Simulation summary

Within PET-MAD-S 1.6 (machine-learned potential), Cu$_{2}$Al$_{3}$ in P$\bar{3}$m1 (under biaxial strain of +2% in the (0001) plane, other dimensions fixed) is found to have an E(ε) − E(0) of 9.492 meV per atom and an average of the two in-plane principal stresses (tension taken as positive) of 4.969 GPa.
LaAl$_{2}$Ge$_{2}$ in P$\bar{3}$m1 (+2% strain along [0001], no Poisson relaxation) was studied in MACE-MPA-0 (machine-learned potential), where its E(ε) − E(0) equals 2.549 meV per atom and its stress along the uniaxial loading direction (positive for tension) equals 1.707 GPa.
α-BeO (-1% (0001) biaxial strain) was studied in MACE-MPA-0 (machine-learned potential), where its E(ε) − E(0) equals 2.145 meV per atom and its average of the two in-plane principal stresses (tension taken as positive) equals -4.980 GPa.
PdTe$_{2}$ in P$\bar{3}$m1 (under biaxial strain of +1.6% in the (0001) plane, other dimensions fixed) was studied in SevenNet-0 (machine-learned potential), where its E(ε) − E(0) equals 4.129 meV per atom and its average of the two in-plane principal stresses (tension taken as positive) equals 1.558 GPa.
Within MACE-MPA-0 (machine-learned potential), Sc3AlN4 in I4/mmm (+1% biaxial strain in the (001) plane) is found to have an E(ε) − E(0) of 2.671 meV per atom and an average of the two in-plane principal stresses (tension taken as positive) of 3.875 GPa.
Within DFT-PBEsol, alpha-quartz SiO$_{2}$ in P3$_{1}$21 (+1% (0001) biaxial strain) is found to have an E(ε) − E(0) of 0.241 meV per atom and an average of the two in-plane principal stresses (tension taken as positive) of 0.723 GPa.
α-Ca (-4.5% (001) biaxial strain) was studied in PET-OMAD-S (machine-learned potential), where its E(ε) − E(0) equals 11.38 meV per atom and its average of the two in-plane principal stresses (tension taken as positive) equals -1.122 GPa.
AlBNP in P3m1 (under biaxial strain of +2.4% in the (0001) plane, other dimensions fixed) was studied in DFT-PBE, where its E(ε) − E(0) equals 16.98 meV per atom and its average of the two in-plane principal stresses (tension taken as positive) equals 9.364 GPa.
Within DFT-PBEsol, BeTe in F$\bar{4}$3m (+1.5% (001) biaxial strain) is found to have an E(ε) − E(0) of 3.163 meV per atom and an average of the two in-plane principal stresses (tension taken as positive) of 1.525 GPa.
MoSi2-type Ti$_{2}$Pd in I4/mmm (under biaxial strain of +1.5% in the (001) plane, other dimensions fixed) was studied in MACE-MPA-0 (machine-learned potential), where its E(ε) − E(0) equals 6.810 meV per atom and its average of the two in-plane principal stresses (tension taken as positive) equals 4.356 GPa.
SiC in P3m1 (-1.5% biaxial strain in the (0001) plane) was studied in GFN1-xTB (tight binding), where its E(ε) − E(0) equals 7.768 meV per atom and its average of the two in-plane principal stresses (tension taken as positive) equals -7.360 GPa.
AlB$_{2}$N$_{2}$P in P3m1 (-1% (0001) biaxial strain) was studied in BLYP, where its E(ε) − E(0) equals 2.789 meV per atom and its average of the two in-plane principal stresses (tension taken as positive) equals -4.483 GPa.
zinc-blende BP (-1.5% (001) biaxial strain) was studied in DFT (r2SCAN), where its E(ε) − E(0) equals 7.003 meV per atom and its average of the two in-plane principal stresses (tension taken as positive) equals -6.456 GPa.
GeC in R-3m (-2.4% biaxial strain in the (0001) plane) was studied in GFN1-xTB (tight binding), where its E(ε) − E(0) equals 16.76 meV per atom and its average of the two in-plane principal stresses (tension taken as positive) equals -9.088 GPa.
Within SevenNet-l3i5 (machine-learned potential), beta-CoAl (ε_[110] = +0.75%, uniaxial) is found to have an E(ε) − E(0) of 0.479 meV per atom and a stress along the uniaxial loading direction (positive for tension) of 1.755 GPa.
Within PET-OMAD-S (machine-learned potential), ZnO in F-43m (+4.5% biaxial strain in the (111) plane) is found to have an E(ε) − E(0) of 34.19 meV per atom and an average of the two in-plane principal stresses (tension taken as positive) of 10.11 GPa.
Within PET-MAD-S 1.6 (machine-learned potential), YB$_{6}$ in Pm$\bar{3}$m (+4.5% (001) biaxial strain) is found to have an E(ε) − E(0) of 51.07 meV per atom and an average of the two in-plane principal stresses (tension taken as positive) of 17.32 GPa.
Within PBE+rVV10L, NaCl-type CaTe (under biaxial strain of -3% in the (111) plane, other dimensions fixed) is found to have an E(ε) − E(0) of 17.46 meV per atom and an average of the two in-plane principal stresses (tension taken as positive) of -3.093 GPa.
bcc Nb (-3% strain along [110], no Poisson relaxation) was studied in EAM (force field), where its E(ε) − E(0) equals 11.97 meV per atom and its stress along the uniaxial loading direction (positive for tension) equals -7.496 GPa.
Within DFT-PBEsol, fluorite-type AuGa$_{2}$ (-1.5% (001) biaxial strain) (remark: doubtful) is found to have an E(ε) − E(0) of 2.046 meV per atom.
Rb$_{2}$PtC$_{2}$ in P$\bar{3}$m1 (+1.5% (0001) biaxial strain) was studied in DFT-PBEsol, where its E(ε) − E(0) equals 1.788 meV per atom and its average of the two in-plane principal stresses (tension taken as positive) equals 0.773 GPa.
Within AM05, YSeH in P-6m2 (+0.8% uniaxial strain along [11-20]) is found to have an E(ε) − E(0) of 0.530 meV per atom and a stress along the uniaxial loading direction (positive for tension) of 1.287 GPa.
Within PET-MAD-S 1.6 (machine-learned potential), Ruddlesden-Popper Sr$_{2}$TiO$_{4}$ (ε_[001] = -0.5%, uniaxial) is found to have an E(ε) − E(0) of 0.237 meV per atom and a stress along the uniaxial loading direction (positive for tension) of -1.077 GPa.
Within MEAM (force field), L11 PtCu in R-3m (+3% biaxial strain in the (0001) plane) is found to have an E(ε) − E(0) of 20.72 meV per atom and an average of the two in-plane principal stresses (tension taken as positive) of 7.346 GPa.